Y2Au2MgSn [P3m1, No. 156] by r2SCAN meta-GGA => electronic DOS in a window of about ±0.2 eV centered on the Fermi energy 0.710 states/eV per atom
AuGa [Cmmm, No. 65] by DFT (PBEsol) (remark: doubtful: it relaxed to a cell whose proportions differ from the given one's by over 8%) => electronic DOS in a window of about ±0.2 eV centered on the Fermi energy 0.297 states/eV per atom, Fermi-surface average of v_F 10.30 10⁵ m/s
cubic SrNbO3 by rSCAN => electronic DOS in a window of about ±0.2 eV centered on the Fermi energy 0.248 states/eV per atom
NbMoS4 [P-6m2, No. 187], +1% uniaxial strain along [1-100] by DFT (PBEsol) => electronic DOS in a window of about ±0.2 eV centered on the Fermi energy 0.430 states/eV per atom
CdAg [Pm-3m] by DFT (PBEsol) => electronic DOS in a window of about ±0.2 eV centered on the Fermi energy 0.250 states/eV per atom
GeIn2Te4, sheet, +0.75% biaxial strain in its plane by DFT-LDA => electronic DOS in a window of about ±0.2 eV centered on the Fermi energy 0.244 states/eV per atom
Sr2TiRuO6 [P4/mmm, No. 123], -1.5% biaxial strain in the (001) plane by optB88-vdW => electronic DOS in a window of about ±0.2 eV centered on the Fermi energy 0.419 states/eV per atom, elastic strain energy 6.718 meV atom⁻¹, direction-averaged in-plane stress σ_ip (positive for tension) -5.648 GPa
Ti5NiBSi2 [Amm2, No. 38], +2% biaxial strain in the (001) plane, other dimensions held by DFT (PBE) => electronic DOS in a window of about ±0.2 eV centered on the Fermi energy 0.952 states/eV per atom
BiIn3Se2Te4 [Imm2, No. 44] by revPBE (remark: doubtful) => electronic DOS in a window of about ±0.2 eV centered on the Fermi energy 0.519 states/eV per atom
purple gold (AuAl2), -0.8% uniaxial strain along [001] by r2SCAN+D3(BJ) => electronic DOS in a window of about ±0.2 eV centered on the Fermi energy 0.294 states/eV per atom, Fermi-surface average of v_F 11.24 10⁵ m/s
GdO2 [Fm-3m], at 4 GPa by WC => electronic DOS in a window of about ±0.2 eV centered on the Fermi energy 0.705 states/eV per atom, Fermi-surface average of v_F 2.489 10⁵ m/s, spin polarization near the Fermi level 99.99 %, largest on-site spin moment 6.722 μB
beta-NiAl, -0.8% uniaxial strain along [001] by DFT (PBEsol) => electronic DOS in a window of about ±0.2 eV centered on the Fermi energy 0.410 states/eV per atom, Fermi-surface average of v_F 7.422 10⁵ m/s, elastic strain energy 0.226 meV atom⁻¹, uniaxial normal stress (compression negative) -0.819 GPa